Within r2SCAN + spin-orbit coupling, free holes in Sn₂Ni₂NbSc (R3m) (remark: The undoped crystal's own electrons and holes change the coefficient by 10 μV/K or more up to 10¹⁹ per cm³ at 600 K and up to 10²⁰ at 900 K, and the second set's often at heavier doping and lower temperature too. Those values, of which some even have their sign reversed, hang on the gap, and on giving electrons and holes the same relaxation time. HSE06 gives these bands a gap of 0.60 eV) is found to have a thermoelectric power at 600 K and a carrier density of 1e+18 cm⁻³ of -72 μV K⁻¹, a thermoelectric power at 600 K and a carrier density of 1e+19 cm⁻³ of 407 μV K⁻¹, a thermoelectric power at 600 K and a carrier density of 1e+20 cm⁻³ of 316 μV K⁻¹ and a thermoelectric power at 600 K and a carrier density of 1e+21 cm⁻³ of 138 μV K⁻¹.

Free holes in MgGe₂O₅ (P1̄) was studied in r2SCAN + spin-orbit coupling, where its thermoelectric power at 600 K and a carrier density of 1e+18 cm⁻³ equals 782 μV K⁻¹, its thermoelectric power at 600 K and a carrier density of 1e+19 cm⁻³ equals 584 μV K⁻¹, its thermoelectric power at 600 K and a carrier density of 1e+20 cm⁻³ equals 386 μV K⁻¹ and its thermoelectric power at 600 K and a carrier density of 1e+21 cm⁻³ equals 192 μV K⁻¹.

Within HSE06 + spin-orbit coupling, conduction-band electrons in barium tetragermanate (P321) is found to have a thermoelectric power at 600 K and a carrier density of 1e+18 cm⁻³ of -459 μV K⁻¹, a thermoelectric power at 600 K and a carrier density of 1e+19 cm⁻³ of -265 μV K⁻¹ and a thermoelectric power at 600 K and a carrier density of 1e+20 cm⁻³ of -101 μV K⁻¹.

Within HSE06 + spin-orbit coupling, holes in Tl3ScF6 (Fm-3m) is found to have a thermoelectric power at 600 K and a carrier density of 1e+18 cm⁻³ of 756 μV K⁻¹, a thermoelectric power at 600 K and a carrier density of 1e+19 cm⁻³ of 558 μV K⁻¹, a thermoelectric power at 600 K and a carrier density of 1e+20 cm⁻³ of 360 μV K⁻¹ and a thermoelectric power at 600 K and a carrier density of 1e+21 cm⁻³ of 167 μV K⁻¹.